Simulation summary

DFT (PBEsol) predicts that MnMoV2 (space group Fm-3m) has a bulk modulus B_0 of 249 GPa. PET-MAD-S 1.6 (machine-learned potential) predicts that Mg5STe3Se (space group Cm) has a bulk modulus B_0 of 41 GPa. DFT (PBEsol) predicts that Au4GeO4 (space group P4_2/n) has a bulk modulus B_0 of 83 GPa. SOGGA gives Au3C6KNa2 (space group C2/m) a bulk modulus B_0 of 46 GPa.